First-principles data

## Ti3CuRh2 (space group P4/mmm)
PET-OMat-S (machine-learned potential) results
energy of formation: -0.51 eV/atom

## Ti2SnS3Se3 (space group P3m1)
r²SCAN+D3(BJ) results
energy of formation: -1.11 eV/atom

## Sc2SiTe (space group R-3m)
DFT (r2SCAN) results
energy of formation: -1.09 eV/atom

## RbLiHgF6 (space group P312)
hybrid DFT (HSE06) results
energy of formation: -1.69 eV/atom

## inverse Heusler Mn2FeAl (space group F-43m)
DFT (r2SCAN) results
remark: doubtful
energy of formation: -0.04 eV/atom

## BeZn2CdSe4 (space group P-42m)
MACE-MPA-0 (machine-learned potential) results
energy of formation: -0.68 eV/atom

## TiMo3N4 (space group P-3m1)
MACE-MPA-0 (machine-learned potential) results
energy of formation: -0.71 eV/atom

## SrMgPd2Zn (space group I-4m2)
DFT (PBEsol) results
energy of formation: -0.53 eV/atom

## SrSb2HfO6 (space group R3)
DFT (PBEsol) results
energy of formation: -2.25 eV/atom

## Sc2HfN3 (space group P-3m1)
WC results
remark: doubtful: it includes the strain energy of another functional's geometry
energy of formation: -2.35 eV/atom

## Mg3Ru (space group P63/mmc)
DFT (r2SCAN) results
energy of formation: 0.04 eV/atom

## BaCaPdO4 (space group P2/m)
DFT (LDA) results
energy of formation: -2.12 eV/atom

## BSi2P (space group I-42d)
LAK results
remark: doubtful: it includes the strain energy of another functional's geometry
energy of formation: -0.18 eV/atom

## Cs2HgF5 (space group P4/mmm)
DFT (r2SCAN) results
energy of formation: -2.17 eV/atom

## Hf4Nb4AlIn (space group Cmmm)
mBEEF results
remark: doubtful: it includes the strain energy of another functional's geometry
energy of formation: -0.15 eV/atom

## Ta2NbC3 (space group Immm)
hybrid DFT (HSE06) results
remark: doubtful: it includes the strain energy of another functional's geometry
energy of formation: -0.73 eV/atom

## boron monosulfide (BS) (space group P-3m1)
RPA@r²SCAN results
energy of formation: -0.60 eV/atom

## HfZrPtTe5S (space group Cm)
vdW-DF-cx results
remark: doubtful: it includes the strain energy of another functional's geometry
energy of formation: -0.70 eV/atom

## Na4Ni5Pd (space group Cm)
PET-OMat-S (machine-learned potential) results
energy of formation: 0.29 eV/atom

## WNbCN (space group Pmma)
r²SCAN+rVV10 results
remark: doubtful: it includes the strain energy of another functional's geometry
energy of formation: -0.57 eV/atom

## RuIr3 (space group Cmmm)
DFT (PBEsol) results
energy of formation: -0.02 eV/atom

## Ca2PtSn (space group P4/mmm)
rev-vdW-DF2 results
remark: doubtful: it includes the strain energy of another functional's geometry
energy of formation: -0.81 eV/atom

## Ge4Sn (space group C2/m)
PET-OMat-S (machine-learned potential) results
energy of formation: 0.03 eV/atom

## SrCaMgP2 (space group Cmc21)
r²SCAN+D3(BJ) results
remark: doubtful: it includes the strain energy of another functional's geometry
energy of formation: -1.29 eV/atom

## HfZr4Se10 (space group P-3m1)
optB88-vdW results
remark: doubtful: it includes the strain energy of another functional's geometry
energy of formation: -1.46 eV/atom

## Hg2Mg3S4Se (space group R3m)
optB86b-vdW results
remark: doubtful: it includes the strain energy of another functional's geometry
energy of formation: -0.98 eV/atom

## Lu3Ni2O6 (space group I4/mmm)
vdW-DF-cx results
remark: doubtful: it includes the strain energy of another functional's geometry
energy of formation: -2.67 eV/atom

## WAlC2 (space group P3m1)
DFT (r2SCAN) results
energy of formation: 0.21 eV/atom

## CaAgSeI (space group R-3m)
r²SCAN+rVV10 results
energy of formation: -1.41 eV/atom

## Ti4Al3Ag (space group I4/mmm)
DFT (r2SCAN) results
energy of formation: -0.32 eV/atom

## Ga5As4Sb (space group I-4m2)
TPSS results
remark: doubtful: it includes the strain energy of another functional's geometry
energy of formation: -0.27 eV/atom

## Ag2CdZn3AlGaS8 (space group P1)
DFT (PBEsol) results
energy of formation: -0.71 eV/atom